Computed values

Ti(cyclo[CCHCHCHCH])(N(CH3)2)3 adsorbed on N/Ti-terminated TiN(100) by rev-vdW-DF2 → d_Ti–C of the adsorbed species 2.11 Å, longest C–C bond in the adsorbed species 1.45 Å
Ti(CH3)Cl3 adsorbed on Si-terminated C49-TiSi2(021) (axes a < c < b) by rev-vdW-DF2 → d_Ti–C of the adsorbed species 2.05 Å, d_C–H of the adsorbed species 1.10 Å, d_Ti–Cl of the adsorbed species 2.20 Å